First-principles data

PET-OMAD-S (machine-learned potential) predicts that O$_{8}$SiW$_{3}$ [Immm] has a bulk modulus of 288 GPa.

PET-MAD-S 1.6 (machine-learned potential) predicts that Nb5S4 [I4/m] has a bulk modulus of 129 GPa.

r2SCAN predicts that Mg4GaPb [P4/mmm] has a bulk modulus of 44 GPa.

LDA predicts that Si4Sn3Ge [P-43m] has a bulk modulus of 70 GPa.

PET-OMat-S (machine-learned potential) gives GeC [P42/mnm] a bulk modulus of 153 GPa.

r2SCAN gives BaSrPt2Sn6 [Amm2] a bulk modulus of 69 GPa.

PET-OMat-S (machine-learned potential) predicts that MgBe2Hg9S6Te6 [Cm] has a bulk modulus of 42 GPa.

MACE-MPA-0 (machine-learned potential) gives Y$_{5}$ScNi$_{2}$Zn$_{4}$ intermetallic [C2/m] a bulk modulus of 65 GPa.

PBEsol gives Y3Co2Sn3 [C2/m] a bulk modulus of 82 GPa.

PBEsol gives Br$_{4}$HK$_{5}$ [I4/mmm] a bulk modulus of 15 GPa.

r2SCAN predicts that Ta2Ir5RuSi4 [I4/mmm] has a bulk modulus of 289 GPa.

PBEsol gives strontium titanium nickel arsenide (SrTiNiAs$_{2}$) [I-4m2] a bulk modulus of 72 GPa.

PBEsol predicts that La4AuAg2Ga [R-3m] has a bulk modulus of 62 GPa.

SevenNet-0 (machine-learned potential) predicts that Ca$_{3}$Ag$_{2}$Zn$_{7}$ intermetallic [R-3m] has a bulk modulus of 50 GPa.

PBEsol predicts that strontium scandium bismuth sulfide (Sr$_{2}$Sc$_{2}$Bi$_{2}$S) [I4/mmm] has a bulk modulus of 49 GPa.

PET-OMAD-S (machine-learned potential) predicts that BiCdClS$_{2}$ [C2/m] has a bulk modulus of 43 GPa.

MACE-MPA-0 (machine-learned potential) gives magnesium cadmium mercury selenide (Mg$_{2}$CdHgSe$_{4}$) [Cm] a bulk modulus of 41 GPa.

MACE-MPA-0+D3(BJ) (machine-learned potential) gives Cd$_{4}$GeSe$_{8}$Si [Amm2] a bulk modulus of 31 GPa.

PBEsol predicts that SrRh$_{2}$Zn$_{2}$ intermetallic [I4/mmm] has a bulk modulus of 101 GPa.

PBEsol gives Ca2NbN3 [Cmc21] a bulk modulus of 94 GPa.

HSE06 gives CdSb$_{2}$Si [I-42d] a bulk modulus of 52 GPa.

r2SCAN predicts that CrNi5 [P-62m] (remark: doubtful) has a bulk modulus of 202 GPa.

r2SCAN predicts that GeNiTi half-Heusler has a bulk modulus of 160 GPa.

PET-OMat-S (machine-learned potential) predicts that Li2AlGaSe4 [Pc] has a bulk modulus of 36 GPa.